First-principles data

crystal & system & method & remark & result \\
\hline
non-crystalline In-Ga oxide of metal composition In:Ga = 1:5 & 108 O atoms, no defects, quench #5 & r²SCAN & such values missed their lab check; a learned potential made the glass & mean size of the quadrupole coupling C_Q of ¹⁷O (over all) 4.86 MHz; mean size of the quadrupole coupling C_Q of ¹⁷O (over the 3 bonded to 2 metals) 5.13 MHz; mean size of the quadrupole coupling C_Q of ¹⁷O (over the 92 bonded to 3 metals) 5.13 MHz; mean size of the quadrupole coupling C_Q of ¹⁷O (over the 13 bonded to 4 metals) 2.94 MHz \\
amorphous mixed oxide of indium, gallium and zinc in the atomic proportions 1:4:1 & 102 O atoms, no defects, quench #7 & HSE06 on r²SCAN geometries & such values missed their lab check; a learned potential made the glass & mean size of the quadrupole coupling C_Q of ¹⁷O (over all) 4.46 MHz; mean size of the quadrupole coupling C_Q of ¹⁷O (over the 3 bonded to 2 metals) 5.74 MHz; mean size of the quadrupole coupling C_Q of ¹⁷O (over the 67 bonded to 3 metals) 5.25 MHz; mean size of the quadrupole coupling C_Q of ¹⁷O (over the 32 bonded to 4 metals) 2.69 MHz \\